r2SCAN+rVV10 gives hexagonal WBe$_{4}$C$_{3}$ in P6$_{3}$/mmc an enthalpy of formation of -0.25 eV atom⁻¹.
r2SCAN predicts that cubic Yb$_{3}$TlH in Pm$\bar{3}$m has an enthalpy of formation of -0.43 eV atom⁻¹.
PBE predicts that VMn2Rh in Fm-3m has an enthalpy of formation of -0.15 eV atom⁻¹.
r2SCANh gives rhombohedral NaAsF$_{6}$ a V/N of 13.5 A^3/atom.